DFT (r2SCAN) run on triclinic Ti8Ta2Rh [P-1], Mn_Ti defect (next to 1 Rh, 1 Ta and 9 Ti), 1 in every 24 substituted finished: lattice constant a = 4.496 Å, lattice constant b = 5.346 Å, lattice constant c = 7.927 Å, mean distance from the doped site to its 11 nearest neighbours = 2.790 Å, change in volume per atom = -1.437 %